First-principles data

| Crystal | Symmetry | System | Functional | Remark | Result |
|---|---|---|---|---|---|
| amorphous-state ZrF4 | - | reaction Zr(CO)* + 4 F* → Zr vacancy + ZrF4(CO)(g) at a top Zr atom (originally bonded to 6 F), 1.39 nm² supercell | HSE06-D3(BJ)//r2SCAN+rVV10 | not checked against measurements; one site of one small amorphous model | desorption energy (E_des) of the etch product 2.73 eV |
| a-Al2O3 on a-In3GaZn2O8 | - | In vacancy with added H (charge 0; 1.7 Å into the amorphous In3GaZn2O8 from the interface; nearest its centre are H at 0.6 Å, O at 1.4 Å and O at 1.6 Å) in a stack | PBEsol on HSE06 geometries | atoms' shifts narrowly missed their lab check; one small model of the interface | change in O 1s binding energy on introducing the defect (initial-state model, single atom, lower in value of 2 kinds of site 3.6 Å from the defect centre) -0.02 eV; defect-induced ΔE_B(O 1s) (initial state, one atom 3.6 Å from the defect center, higher of 2 distinct values there) 0.16 eV; initial-state O 1s binding energy shift due to the defect, for a single atom 3.7 Å from the defect centre 0.43 eV; initial-state Zn 2p binding energy shift due to the defect, for a single atom 3.7 Å from the defect centre -0.29 eV; initial-state O 1s binding energy shift due to the defect, for a single atom 3.8 Å from the defect centre -0.10 eV; initial-state In 3d binding energy shift due to the defect, for a single atom 3.8 Å from the defect centre -0.48 eV |
| diamond cubic Si | Fd-3m | Au on Si's site next to Ga on Si's site, charge +1, spin 1/2, about Cs symmetry, nucleus: Au with 3 Si at 2.42 to 2.44 Å and 1 Ga at 2.64 Å, part of the defect, 2.42 Å from the atom with the most spin | PBEsol on HSE06 geometries | - | spin-up minus spin-down electron count in the atom's Voronoi cell 0.125 electrons |
| ZnO | - | In-for-Zn substitution adjacent to H in an interstitial position, μ_tot(q = +1) = 1 μB, μ_tot(q = 0) = 0 μB, q = +1 in a metastable atomic configuration | HISS | one charge is never the lowest (negative U); the pair isn't bound at some charges | total mass-weighted distortion ΔQ (+1/0) 2.79 amu^½ Å; largest single-atom relaxation between charge states +1 and 0 0.32 Å |
| monoclinic HfO2 | P21/c | vacancy of O next to interstitial H, on the O site with 3 Hf neighbours at a mean 2.08 Å, net spin 1 μB at charge +2 and 0 μB at charge +1, in a metastable form at charge +2 | HISS | one charge is never the lowest (negative U); the pair isn't bound at some charges; such values missed their lab check | luminescence band width at 0 K for capture of an electron by the defect with charge +2 0.55 eV |
| α-cristobalite SiO2(101) slab terminated by 4.9 single Si–OH groups per nm² of surface | - | etch step (*CH2)2(*O)SiF + H(g) → (*CH2)2SiF• + *OH (H• breaking the Si-O back bond, from the O side; CH2 in place of two of the site's O neighbours), cell area 1.63 nm² | r2SCAN+rVV10 | charges from the smooth valence density | q_Bader(reacting O) at the TS -1.58 e; q_Bader(reacting Si) at the TS 2.74 e; q_Bader(reacting H) at the TS 0.35 e |
| interstitial H atom close to the interface of amorphous HfO2 with single-layer WS2 | - | amorphous HfO2 layer, 6.0 Å away from interface 1, bonded to 1 oxygen when the charge is +1 and to 2 hafnium when it is -1 | HSE06+D3(BJ) | one site in one model; a metastable level; this method missed its lab check | defect level (0/-1) above the valence band edge of monolayer WS2 0.94 eV; thermodynamic (0/-1) charge-state transition level below the CB minimum of single-layer WS2 1.13 eV; Fermi level above the amorphous HfO2 VBM at which charge states 0 and -1 have equal formation energy 2.24 eV; trap depth below the conduction band of amorphous HfO2, 0/-1 transition 3.32 eV |
| TiB2 | P6/mmm | Nb on Ti's site | PBEsol on r2SCAN geometries | not checked against measurements; may not be converged with the cell's size | defect formation energy of dissolved Nb, chemical potentials fixed by bulk Nb and bulk Ti 0.76 eV |
| isolated Au adatom at the B-type step (triangular microfacet) on Ru(0001) | - | - | transition-state theory on r2SCAN+rVV10 with PBEsol's prefactor | this method missed its lab check on barriers; the slab's magnetism may be an artefact | k_edge per path for hopping along the step foot (T = 25 °C) 7200 s⁻¹; k_edge per path for hopping along the step foot (T = 100 °C) 330000 s⁻¹; k_edge per path for hopping along the step foot (T = 250 °C) 2.6e+07 s⁻¹; k_edge per path for hopping along the step foot (T = 400 °C) 2.9e+08 s⁻¹ |
| wurtzite GaN | P63mc | Au on Ga's site, charge -1, spin 1/2, about C3v symmetry | DD-PBE0 on HSE06 geometries | - | integrated spin density summed over all Au sites 0.41 electrons; integrated spin density summed over all Ga sites 0.02 electrons; integrated spin density summed over all N sites 0.57 electrons |
| a-In–Ga–Zn–O with cation ratio In:Ga:Zn = 2:1:3 | - | In atom (bonded to 5 O; 2.29 Å from the defect) at an O vacancy (charge +2; the missing O was bonded to 3 In and 1 Zn; nearest metals In at 2.3 Å, In at 2.3 Å, In at 2.4 Å, Zn at 2.8 Å and Zn at 3.3 Å) | HSE06 on r2SCAN geometries | such values missed their lab check, which had only other elements; a learned potential made the glass | quadrupole coupling constant C_Q of ¹¹⁵In 297 MHz |
| cubic ordered Mg0.125Zn0.875Se | F-43m, No. 216 | Cu-for-Mg substitution, alloy with an ordered atomic arrangement | r²SCAN | - | Bader charge on Cu for defect charge state q = -1 0.40 e |
| polar Pca2₁ ZrO2 with cation-site fractions of 3.12% Zn and 3.12% W | - | zero stress, one Zr30ZnWO64 SQS supercell, coherent switching path through the t-phase | LDA | the same calculation in r2SCAN+rVV10 missed its lab check; real films switch at far lower fields | theoretical intrinsic coercivity from the steepest slope of the polarization-reversal path, forward 8.5 MV/cm; homogeneous-switching coercive field from the path's steepest slope, backward 9.1 MV/cm |
| a Si vacancy with added H near the interface of nitrided SiO2 on 4H-SiC(11-20) | - | 2.2 Å into the 4H-SiC from interface 1 | HSE06 | one site in one model; the passivant doesn't stay bonded at the defect; the defect moves or rebonds away from this site; its depth differs with its charge | net magnetic moment (spin only) in charge state +2 1 μ_B; minimum bond length at the H atom (H–N bond), charge state +2 1.027 Å; net atomic charge on the H atom from IAO population analysis, charge state +2 0.33 e; maximum Hirshfeld spin moment on a single atom (C), charge state +2 0.53 μ_B |
| cubic Y2O3 | - | Fe-for-Y substitution, charge +1, spin 2, on the Y site with 6 O at a mean 2.28 Å, about Ci symmetry, nucleus: Fe with 6 O at 1.94 to 2.26 Å, part of the defect and with the most spin | PBEsol on HSE06 geometries | transition-metal guests' couplings missed their lab check; the orbital term is left out, and may be large | A_iso(⁵⁷Fe) -10.6 MHz; ⁵⁷Fe dipolar hyperfine parameter A_dip (A∥ = A_iso + 2A_dip) 3.45 MHz |
| Pca2₁ ZrO2 with 3.12% Zn on cation sites, compensated by vacancies on 1.56% of O sites | - | (111) epitaxial film, biaxial strain of -2%, alloy modelled by one Zr31ZnO63 SQS, spatially uniform switching by oxygen transit through the metal planes, via Pbcm | HSE06 on r2SCAN+rVV10 geometries | not checked against measurements | polarisation switching barrier 139.9 meV per formula unit |
| freestanding (101)-oriented Hf0.5Zr0.5O2 thin film 8 cation layers thick, cut from the ferroelectric orthorhombic Pca2_1 phase | - | polar c axis, alternating Hf and Zr planes, 1 O adsorbed as peroxide on each surface per 37 Å² cell | r2SCAN+rVV10 | not checked against measurements; it may have no barrier to the lower form; only metastable; the k-mesh can miss a band edge | bulk-based EA of the positively polarized surface 1.79 eV; bulk-based EA of the negatively polarized surface 4.01 eV |
| a-In–Ga–Zn–O with cation ratio In:Ga:Zn = 2:1:2 | - | O atom (bonded to 3 In and 1 Ga; 3.62 Å from the defect) at an O vacancy (charge +2; the missing O was bonded to 2 In and 1 Ga; nearest metals Ga at 2.0 Å, In at 2.2 Å, In at 2.5 Å, Ga at 3.3 Å and Zn at 3.6 Å) | r²SCAN | not checked against measurements; a learned potential made the glass; includes a lasting rearrangement of the glass; without the cell's charged background, about 0.2 eV higher per unit of positive charge; with the core hole its sign may differ | initial-state O 1s core-level binding energy shift relative to the O average in the defect-free film 0.17 eV; O 1s BE shift (initial state only, same atom, defective minus pristine) 0.38 eV |
| tetragonal TiTaN2 | I41/amd, No. 141 | H_i migration, tunneling neglected, fastest direction, which lies in the (001) plane, at 1 bar H2, assuming a dilute solution and no compound formation | PBEsol + harmonic transition-state theory on rescaled r2SCAN geometries and vibrations | not checked against measurements; the real crystal is probably full of vacancies, unlike this ideal one | base-10 logarithm of the permeability in atoms per meter per second at 100 °C -21.7; base-10 logarithm of the permeability in atoms per meter per second at 400 °C -3.7; base-10 logarithm of the permeability in atoms per meter per second at 800 °C 4.7 |
| amorphous In-Ga-Zn oxide (In:Ga:Zn = 5:1:3) | - | In atom (bonded to 6 O and 1 H; to 5 O without the defect; 1.92 Å from the defect) at an O vacancy holding one H (charge +1; as H on metal; the missing O was bonded to 2 In and 2 Zn; nearest metals In at 1.9 Å, Zn at 2.0 Å, Zn at 2.4 Å, In at 2.6 Å and Ga at 3.5 Å) | HSE06 on r2SCAN geometries | such values missed their lab check, which had only other elements; a learned potential made the glass | quadrupole coupling constant C_Q of ¹¹⁵In -166 MHz |
| α-Al2O3 | R-3c | Y on Al's site next to Y on Al's site, charge +1, spin 1/2, about C1 symmetry, nucleus: Al with 6 O at 1.85 to 1.97 Å, 1.88 Å from the atom with the most spin | PBEsol on HSE06 geometries | the isotropic part lacks core polarization | a_iso(²⁷Al) -11.0 MHz; ²⁷Al anisotropic hyperfine constant b (A∥ = a + 2b) 0.56 MHz |
| SiGe (F-43m) with Mn on 6.25% of the Ge sites (1.5×10²¹ cm⁻³) | - | ordered alloy, periodic array of neutral dopants, at the undoped r2SCAN lattice, no spin-orbit coupling | r²SCAN | not checked against measurements; its carriers are neither clearly free nor bound | doping-induced conduction band edge shift (aligned at the host cores) 0.045 eV; Bloch character retained by the conduction band edge 68 %; Mn character of the CBM 23 %; E_c(minority spin) − E_c(majority spin) -0.366 eV |
| bare (111)-oriented Rh | - | band of the symmetric In-C stretch of CH3 bonded to In (one mode per cell) at the reacting site after the step InMe3 → InMe2* + Me*, 1.0 nm² surface cell | rev-vdW-DF2 | such values missed their lab check in r2SCAN+rVV10; the product may have lower forms | harm. freq. 427 cm⁻¹ |
| reaction Mo(CH2CHCH2)Cp(CO)2* → Mo(cyclo[CCHCHCHCH])(CH2CHCH2)(CO)2* + H* on Mo(321) precovered with 1.8 (Cp) per nm² | - | supercell area of 1.67 nm² | optB88-vdW//rev-vdW-DF2 | the same calculation in rev-vdW-DF2 missed its lab check on clean surfaces' barriers; the clean surface was searched harder than the layer | transition-state energy relative to that on the clean surface, both referenced to the gas phase 0.45 eV |
| prereaction complex for gas-phase formation of Ti(CH3O)3I and HI from Ti(CH3O)2I2 and CH3OH by protonolysis | - | in the singlet electronic state | PBE0-D3(BJ)//ωB97X-D3(BJ) | not checked against measurements | ΔH(298 K) relative to separated reactants -52.8 kJ mol⁻¹ |
| slab model of the tetragonal ZrO2 (101) surface (P42/nmc, free-standing, 3 cation layers) | - | indexing cell: 3.6 × 3.6 × 5.2 Å, surface substitution: O → 2 F, count on each face: 4 per 45 Å² cell | r2SCAN+rVV10 | not checked against measurements; it may have no barrier to the lower form; only metastable | relative energy (vs. this slab's lowest-energy structure found) 163 meV per cation |
| a-Al2O3 on a-InGaZnO4 | - | O vacancy with 2 N in place of 2 O beside it (charge +2; 0.8 Å into the amorphous InGaZnO4 from the interface; nearest its centre are N at 1.4 Å, In at 1.6 Å and O at 1.8 Å) in a stack | PBEsol on HSE06 geometries | atoms' shifts narrowly missed their lab check; one small model of the interface; includes a wider rearrangement of the stack | initial-state O 1s binding energy shift due to the defect, for a single atom 4.3 Å from the defect centre 0.11 eV |
| cubic ordered Mg0.25Zn0.75Se | P-43m, No. 215 | Ti-for-Mg substitution, alloy with an ordered atomic arrangement | DD-RSH-CAM | this method missed its lab check on levels | zero-phonon line (ZPL) for hole capture at q = 0 1.75 eV; Franck–Condon shift for hole capture at charge 0 0.39 eV; mean phonon energy of the q → q + 1 hole-capture transition with q = 0 25 meV; lower bound on the Huang–Rhys factor S for hole capture in charge state 0 15.8; ΔE_b (classical, nonradiative hole capture, q = 0) 1.18 eV; free-to-bound emission peak (radiative hole capture, initial q = 0) 1.36 eV |
| Ti3SiC2 | P63/mmc | O trapped at a vacancy of C, O next to 6 Ti | r2SCAN+rVV10 on rescaled r2SCAN geometries | not checked against measurements; the lowest interstitial has a host atom off its site, which may take a high barrier to reach | binding energy of interstitial oxygen to the vacancy excluding ZPE (positive for attraction) 3.53 eV; trapping energy of interstitial oxygen at the vacancy (positive if trapping is favourable, including r2SCAN zero-point energy) 3.52 eV |
| the transition state of the gas-phase protolysis Ir(CH2CHCHCH2)Cp + HCOOH → Ir(CH2CHCHCH2)(HCOO) + CpH | - | singlet path | ωB97X-D3(BJ) | - | breaking Ir–C bond length 2.28 Å; Mayer bond order of the scissile iridium–carbon bond 0.91; breaking H–O bond length 1.26 Å; Mayer bond order of the scissile hydrogen–oxygen bond 0.42; Ir-O distance (forming bond) 2.13 Å; Mayer bond order (MBO) of the Ir–O bond being formed 0.37 |
| diamond (C) | - | Ag at a substitutional site, charge -2, spin 1/2, about Cs symmetry, nucleus: C with 4 C at 1.52 to 1.55 Å, 2.32 Å from the atom with the most spin, mean of 2 alike | DD-PBE0 on HSE06 geometries | - | A_iso(¹³C) 33.2 MHz; b(¹³C) (where A∥ = a + 2b) 3.20 MHz; spin-up minus spin-down electron count in the atom's Voronoi cell 0.027 electrons |
| an intermediate of the gas-phase silylation Pt(CH3)2(CO)2 + Si2H6 → Pt(SiH3)(CH3)(CO)2 + SiH3CH3 | - | singlet, whose only reacting bonds are the old Pt-C and the new Pt-Si | r2SCAN-D4//ωB97X-D3(BJ) | not checked against measurements | ΔH(298 K) relative to separated reactants -9.6 kJ mol⁻¹ |